HSE06+D3 run on ZnGaPS (space group No. 160) finished: ε(0) = 9.4
r2SCAN run on Hf2ZrGeO8 (space group No. 121) finished: ε(0) = 23.3
r2SCAN run on NbSbO5 (space group No. 9) finished: ε(0) = 15.7
r2SCAN, with HSE06's ε∞ run on MnCN2 (space group No. 166) finished: ε(0) = 11.4
r2SCANh run on YBiO3 (space group No. 161) finished: ε(0) = 18.4
HSEsol run on La2Hf2O7 pyrochlore finished: ε(0) = 24.5; vs lab value: La2Hf2O7 (pyrochlore, Fd-3m): static permittivity = 22 (298 K, approximate, 25 nm epitaxial film on Si(001), high frequency, C-V accumulation capacitance)
r2SCAN0 run on Sr2Si3O8 (space group No. 14) finished: ε(0) = 7.9
r2SCANh run on HfTiO4 (space group No. 18) finished: ε(0) = 60.5; vs lab value: HfTiO4 (phase not stated): static permittivity = 34.6 (ceramic, furnace-cooled (low) form)